{"compound": "monoclinic Cs3Cu8Se6", "space_group": "C2/m, No. 12", "system": "under biaxial strain of -0.5% in the (001) plane", "method": "GGA-PBEsol", "maximum first-shell bond length around copper [angstrom]": 3.007, "strain component in the direction normal to (001) [%]": 0.266}
{"compound": "tetragonal Fe4CoPd5", "space_group": "P4/mmm, No. 123", "method": "EAM (force field)", "Hill shear modulus [GPa]": 56.83, "E_VRH [GPa]": 154.1, "elastic modulus C11 [GPa]": 273.1, "elastic modulus C12 [GPa]": 108.5, "elastic modulus C13 [GPa]": 159.6, "elastic modulus C33 [GPa]": 205.1}
{"compound": "rhombohedral ScBi2BO6", "space_group": "R3, No. 146", "method": "GGA-PBE", "cell volume per atom [Å3/atom]": 14.4}
{"compound": "TiSe2", "system": "free-standing 2D crystal", "method": "LDA", "vacuum work function [eV]": 5.53}
{"compound": "tetragonal Ba4Zr3SnO12", "space_group": "P4/mmm, No. 123", "method": "GGA-PBEsol", "remark": "without LO-TO splitting", "highest Γ-point phonon frequency [cm-1]": 719}
{"compound": "monoclinic HfPt3Si4", "space_group": "Pm, No. 6", "method": "r²SCAN+rVV10", "heat of formation [eV per atom]": -0.59}
{"compound": "cubic HfPtGe", "space_group": "F-43m, No. 216", "system": "at the lattice parameters of TiPtGe", "method": "GGA-PBEsol", "average nearest-neighbor distance [angstrom]": 2.561, "mean bond length between the Hf site and its 4 nearest neighbours [angstrom]": 2.561}
{"compound": "hexagonal Ba3SrH6N2Se12", "space_group": "P-6, No. 174", "system": "P = 2 GPa", "method": "PET-OMAD-S+D3(BJ) (machine-learned potential)", "cell volume per atom [Å3/atom]": 20.2}
{"compound": "rhombohedral ScGaO3", "space_group": "R32, No. 155", "method": "GGA-PBE", "elastic modulus C33 [GPa]": 274.2, "elastic modulus C44 [GPa]": 68.92, "Hill-averaged Poisson ratio": 0.315, "speed of sound (longitudinal, polycrystalline) [km s⁻¹]": 7.651, "transverse acoustic velocity vT in polycrystalline form [km s⁻¹]": 3.973, "Debye temperature (elastic) [K]": 595.3}
{"compound": "tetragonal BaCaTi2O6", "space_group": "I-42m, No. 121", "method": "HSE", "theoretical energy band gap [eV]": 3.54}
{"compound": "wurtzite ZnO", "system": "under biaxial strain of -0.75% in the (0001) plane", "method": "HSE06@PBE", "theoretical lowest direct band-gap energy E_dir [eV]": 2.448, "lab value": "unstrained ZnO (P63mc): band gap 3.37 eV (300 K)"}
{"compound": "tetragonal Pb2CuWO6", "space_group": "I4/m, No. 87", "system": "+3% [001] uniaxial strain, lateral dimensions fixed", "method": "GGA-PBEsol", "N(E) within ~0.2 eV of EF [states/eV per atom]": 0.126, "spin polarization near EF [%]": 44.58, "maximum spin magnetic moment on a single atom [Bohr magnetons]": 0.451, "E_strained − E_unstrained [meV atom⁻¹]": 4.386, "uniaxial stress σ (positive in tension) [GPa]": 3.942}